{"formula": "LaPt2Zn2", "sg": "P4/mmm", "xc": "PBEsol+SOC", "remark": "doubtful: it includes the strain energy of another functional's geometry", "formation energy [eV per atom]": -0.7}
{"formula": "V4SnN2Se", "sg": "No. 187", "xc": "DFT-PBEsol", "transverse speed of sound in a polycrystal [km/s]": 2.619, "elastic Debye temperature [K]": 378.9}
{"formula": "GaVO4", "sg": "No. 63", "xc": "DFT-PBEsol", "static dielectric constant": 11}
{"formula": "Zr2Zn2GaAl", "sg": "No. 187", "xc": "DFT-HSE06", "bulk modulus [GPa]": 115}